crystal  symmetry  system  method  result
ZnZrO3  R3c  -  r²SCAN  electron band mass 0.51 m0
CsRb4CuSb2  R-3m  +0.75% shear strain between [0001] and [1-100]  HSE06  average nearest-neighbour interatomic distance 3.287 angstrom; d_min(Cu–first shell) 2.510 angstrom; maximum distance from Cu to its first-shell neighbors 2.510 angstrom
MnAu5  Amm2  -  SOGGA  DOS near E_F (about ±0.4 eV) 0.393 states/eV per atom; largest on-site spin moment 3.988 Bohr magnetons
rhombohedral CoLa2MnO6  -  -  MACE-MPA-0 (machine-learned potential)  B_0 163 GPa